* MoBr2* dissociation to MoBr* + Br* over the hexagonal MoSi2(10-11) surface with Si termination: r2SCAN+rVV10//rev-vdW-DF2 (remark: this method puts whole depositions too far uphill; the surface itself rearranges) energy of reaction with all species adsorbed separately -0.37 eV
* amorphous As2Se3, reaction As-As + HF → As-F + H-As of one molecule with one As-As bond, lowest found in a search over such bonds: r2SCAN on r2SCAN+rVV10 geometries (remark: the same calculation in r2SCAN+rVV10 missed its lab check on reaction energies; a learned potential made the glass) energy of reaction from the separated gas molecule and glass, negative when energetically favored 0.08 eV
* Rh(CH2CHCH2)(CO)2(a) → Rh(CO)2(a) + CH2CHCH2(a) on the rhodium (100) surface: rev-vdW-DF2 (remark: this method puts whole depositions too far uphill) energy of reaction with all species adsorbed separately -0.37 eV
* elementary step C2H4* → CH2CH* + H* on D0₂₃-type ZrAl3(110) with Al termination: RPBE//rev-vdW-DF2 (remark: not checked against measurements) energy of reaction with all species adsorbed separately 0.34 eV
* surface decomposition of CH3NH2* to CH2NH2* + H* on the Al termination of NiAl(100): RPBE//rev-vdW-DF2 (remark: not checked against measurements) energy of reaction with all species adsorbed separately -0.41 eV
* amorphous Al3O3N, reaction Al-O + HCl → Al-Cl + H-O of one molecule with one Al-O bond, at one 1.7 Å bond picked for a low product, with the attacked Al bonded to 4 O, and the leaving O to 2 Al at an angle of 166° to the bond: rev-vdW-DF2 on r2SCAN+rVV10 geometries (remark: the same calculation in r2SCAN+rVV10 missed its lab check on reaction energies; a learned potential made the glass; other bonds change too; the search is unsure in glasses with a metal; the molecule falls apart with no barrier; the attacked bond doesn't fully break) energy of reaction from the separated gas molecule and glass, negative when energetically favored 0.39 eV
* the reaction CH2CCHC* → CH2C* + CHC* on Ir(111) precovered with 3.9 N per nm², 1.03 nm² cell: rev-vdW-DF2 (remark: not checked against measurements) energy of reaction with all species adsorbed separately 0.45 eV
* SiO2(101) (α-cristobalite, 4.9 single silanols/nm²), reaction O-SiH2I* + H2O2 → O-SiHI(OH)* + H2O (oxidant's insertion; following O-H* + SiH2I2 → O-SiH2I* + HI; the grafted Si is bonded to one O of the surface), 1.63 nm² surface cell: HSE06-D3(BJ)//r2SCAN+rVV10 (remark: not checked against measurements; other bonds change too) final-state energy with the by-product desorbed, referenced to the isolated reactants -4.95 eV, energy of the adsorbed products relative to the separated reactants, prior to desorption -5.65 eV, ΔE for desorption of the volatile product 0.70 eV
* reaction SiH3CH3* → CH3* + SiH3* on Si-terminated MnP-type RhSi(011) (axes b < a < c) precovered with 8.8 Cl per nm², 1.58 nm² surface supercell: rev-vdW-DF2 (remark: not checked against measurements; a pose with a barely broken bond is lower; an adsorbed state may be short-lived) energy of reaction with all species adsorbed separately -0.46 eV
* hydroxylated m-HfO2(-111) (2.3 terminal OH nm⁻², 2.3 bridging OH nm⁻²), reaction O-H* + O-SiH(NMe2)2* → (O)2SiH(NMe2)* + HNMe2 (later ligand exchange; following O-H* + SiH(NMe2)3 → O-SiH(NMe2)2* + HNMe2; the grafted Si is bonded to one O of the surface), 1.31 nm² surface cell: RPBE//r2SCAN+rVV10 (remark: not checked against measurements; other bonds change too) ΔE_rxn (to separated products) -0.02 eV
* CH3CH2OH* → CH3CHOH* + H* on Ru(0001) with 1.9 chd per nm², 1.59 nm² cell, chd: 1,3-cyclohexadiene: RPBE//rev-vdW-DF2 (remark: not checked against measurements) energy of reaction with all species adsorbed separately 0.13 eV
* the reaction Ti(CH3)Cl* → TiCl* + CH3* on Al-terminated Al3Ti(110) precovered with 5.7 Al(CH3) per nm², 1.4 nm² cell: optB88-vdW//rev-vdW-DF2 (remark: this method puts whole depositions too far uphill; the layer rearranges into a lower form than its reference; the layer has a lower arrangement that the search missed; the search may have missed a lower arrangement of the layer) energy of reaction with all species adsorbed separately -0.15 eV
* SiH3Cl* dissociation to SiH3* + Cl* on the Co/Si termination of CoSi(100), EtCp-precovered at 1.9 nm⁻², 1.56 nm² surface supercell: optB88-vdW//rev-vdW-DF2 (remark: not checked against measurements; it may split as it lands) energy of reaction with all species adsorbed separately -0.17 eV
* non-crystalline InGaZnO4, reaction In-O + HCl → In-Cl + H-O of one molecule with one In-O bond, one 2.09 Å site chosen for low transition-state and product energies, attacked In having 5 O nearest neighbours, leaving O having 1 Zn and 2 In, at angles of 93° and 132° to the bond: r2SCAN+rVV10 (remark: this method missed its lab check on reaction energies; a learned potential made the glass; other bonds change too; the search is unsure in glasses with a metal; the molecule falls apart with no barrier; includes a lasting rearrangement of the glass) energy of reaction from the separated gas molecule and glass, negative when energetically favored -0.63 eV
* (10-10) surface of β-Si3N4 terminated by NH2 (4.5 nm⁻²) and NH (4.5 nm⁻²), etch step (*N)2SiF2 + HF(g) + HF(g) → (*N)SiF3 + *NH + HF(g) (HF breaking the Si-N back bond, with a second HF as the proton's relay; once the site has reacted with 1 HF), 1.32 nm² supercell: r2SCAN+rVV10 (remark: not checked against measurements) ΣE(isolated products) − ΣE(isolated reactants) -1.12 eV, ΔE (separated reactants → adsorbed products) -1.68 eV, energy required to desorb the volatile reaction product 0.56 eV
* H/Si(100)-(2×1) with H-Si-Si-H dimers, etch step (*Si)2(*SiH)Si(NH2) + HCl(g) → (*Si)2SiCl(NH2) + *SiH2 (HCl breaking the Si-Si dimer bond), 1.18 nm² supercell: RPBE//r2SCAN+rVV10 (remark: not checked against measurements) ΔE (separated reactants → product) -0.24 eV
* surface decomposition of SiBr3CH3* to SiBr2CH3* + Br* on the Si termination of Mo5Si3(110): optB88-vdW//rev-vdW-DF2 (remark: not checked against measurements; an adsorbed state has a lower form, perhaps behind a barrier) energy of reaction with all species adsorbed separately -1.56 eV
* the reaction SiHBr3* → SiHBr2* + Br* on W(110): optB88-vdW//rev-vdW-DF2 (remark: not checked against measurements) energy of reaction with all species adsorbed separately -2.85 eV
* CH2CCHC(CH2)O(ads) → CH2CCHCCH2(ads) + O(ads) on Al/Cu-terminated η2-CuAl(001) in the b < c < a axis setting: rev-vdW-DF2 (remark: not checked against measurements) energy of reaction with all species adsorbed separately -0.20 eV
* amorphous Si2N2O with 1.7 NH2, 3.4 OH and 3.4 NH per nm², etch step (*NH)2(*O)Si(OH) + HCl(g) → (*NH)2SiCl(OH) + *OH (HCl breaking the Si-O back bond), at the Si that starts bonded to O at 1.62, O at 1.66, N at 1.70 and N at 1.73 Å, whose 1.66 Å bond breaks, 1.18 nm² cell: HSE06-D3(BJ)//r2SCAN+rVV10 (remark: not checked against measurements; one patch of a glass that a learned potential made; one site of one small amorphous model; the surface is metastable, as it has a lower form) reaction energy from separated reactants to product at the most favorable site found -0.35 eV
* Hf(NH3)F3(ad) → Hf(NH2)(HF)F2(ad) on HfN(100) (Hf/N-terminated): r2SCAN+rVV10//rev-vdW-DF2 (remark: this method puts whole depositions too far uphill) energy of reaction with all species adsorbed separately 1.57 eV
* hexagonal La2O3(0001) with no adsorbates, etch step ClF3(g) → ClF2 (on 3 La) + F (on 3 La), with the surface's La-O, La-O, La-O and O-O formed, and La-O parted (ClF3 breaking its Cl-F bond), 1.20 nm² supercell: r2SCAN+rVV10 (remark: not checked against measurements; other bonds change too) ΔE (separated reactants → product) -4.51 eV
* CuCl(110), ligand transfer Cl* + Hacnac → acnac* + HCl (acnac = 4-iminopent-2-en-2-olate), which hands acnac to a top Cu atom (originally bonded to 3 Cl), 1.60 nm² cell: HSE06-D3(BJ)//r2SCAN+rVV10 (remark: not checked against measurements; the product has a lower form; the whole slab distorted, so it may not be the real surface) energy change of reaction, separated reactants to products after desorption 1.68 eV
* CN(a) → C(a) + N(a) over the Ni/Si-terminated NiSi(111) facet: r2SCAN+rVV10//rev-vdW-DF2 (remark: not checked against measurements; the surface itself rearranges) energy of reaction with all species adsorbed separately -0.16 eV